Computed values

r2SCAN run on rhombohedral Hf3FeCo8 (R3m) finished: Fe-site V_zz = -1.56 ×10²¹ V/m², η_Q(Fe) = 0.00
r2SCAN+U run on monoclinic Li6MnFe(CO3)2(PO4)2 (Pm) finished: Mn-site V_zz = -5.72 ×10²¹ V/m², η_Q(Mn) = 0.91, abs(C_Q) for Mn = 45.6 MHz, highest Mn NQR frequency = 12.3 MHz, Fe-site V_zz = 14.4 ×10²¹ V/m², η_Q(Fe) = 0.42
r2SCAN+U run on triclinic RbMnAs2O7 (P-1) finished: Mn-site V_zz = -3.71 ×10²¹ V/m², η_Q(Mn) = 0.09, abs(C_Q) for Mn = 29.6 MHz, highest Mn NQR frequency = 8.87 MHz
r2SCAN run on Y6Mg5Al (Cmmm) finished: Al-site V_zz = 0.21 ×10²¹ V/m², η_Q(Al) = 0.40, abs(C_Q) for Al = 0.744 MHz, highest Al NQR frequency = 0.217 MHz